Calculations on NiPd11Tl4H3 [Pmmm] with r²SCAN (remark: the magnetic order is undecided) yield an energy of the lowest non-ferromagnetic order relative to the ferromagnetic state of 1 meV per magnetic atom.

Calculations on YScMnNiIr [Pbcm] with r²SCAN yield an energy of the lowest non-ferromagnetic order relative to the ferromagnetic state of -39.5 meV per magnetic atom.